DFT results

WHfS3Se [P3m1] by DFT-LDA => N(E) within ~0.2 eV of E_F 0.256 states/eV per atom
LaRu2Cd2B [P4/mmm], +3% (001) biaxial strain by GGA-PBEsol => N(E) within ~0.2 eV of E_F 0.567 states/eV per atom, E_strain 22.95 meV atom⁻¹, average in-plane stress (σ_xx + σ_yy)/2 (tensile > 0) 6.710 GPa
2H-Ag, +0.75% (11-20) biaxial strain by r2SCAN+D3(BJ) => N(E) within ~0.2 eV of E_F 0.277 states/eV per atom, mean carrier speed at the Fermi energy 13.85 10⁵ m/s
GaAlNAs [R3m] by GGA-PBE => N(E) within ~0.2 eV of E_F 0.155 states/eV per atom, mean carrier speed at the Fermi energy 4.793 10⁵ m/s